DFT results

Sr2MgAsP (Cmc21) / r²SCAN+rVV10 and r²SCAN / mean longitudinal optical phonon energy: 30 meV
Na3Sr3GaAs4 (P63mc) / r²SCAN+rVV10 and r²SCAN / mean longitudinal optical phonon energy: 23 meV
MgRh2Se4 (Fd-3m) / r2SCAN / mean longitudinal optical phonon energy: 31 meV
Nd2SiO4Se (Pbcm) / r2SCAN / mean longitudinal optical phonon energy: 36 meV